Simulation summary

CoCu3Pt4 (P4/mmm), lattice fixed to that of CoCu3Al4 by r²SCAN → theoretical band-gap energy 0.00 eV